Calculated properties

- ordered Al$_{0.5}$Ga$_{0.5}$N (space group Pmn2$_{1}$, no. 31), m/n superlattice, m = 4, n = 4: PBE mean nearest-neighbour (NN) distance of gallium for a coordination number of 4 1.960 angstrom
- Ba3SrBiSb (space group Pmmm), 2 + 2 superlattice: optB88-vdW bulk modulus K 26 GPa
- WSeTe (space group P$\bar{6}$m2, no. 187): PBE theoretical bandgap energy 0.7 eV
- RuPtIr2Co2 (space group Pm), 1 + 1 superlattice: PW91 magnetic moment per atom 0.5 μ_B/atom
- GeSb$_{2}$Se$_{4}$, atomically thin sheet, bilayer, 180° twist, Se above subsurface Se: rev-vdW-DF2 cell parameter a 3.997 angstrom, nearest-neighbor distance averaged over all atoms 2.787 angstrom, separation of the outermost nuclei along the surface normal 23.76 angstrom, centre-to-centre interlayer spacing 13.27 angstrom
- In3NPSb (space group P3m1): r2SCAN (remark: doubtful: it includes the strain energy of another functional's geometry) formation energy from the elements 0.0 eV per atom
- SnZrS$_{2}$Se$_{2}$ (space group P3m1, no. 156): LDA m$_{e}$* 0.47 m_0
- AlWNbC (space group P6$_{3}$mc, no. 186): PET-OMAD-S (machine-learned potential) formation energy from the elements -0.3 eV per atom